DFT results

Formula  Space group  Case  Method  Volume [Å³ per atom]
In7GaSe4S4  P3m1, trigonal  under 1 GPa  CHGNet 0.3.0+D3(BJ) (machine-learned potential)  25.7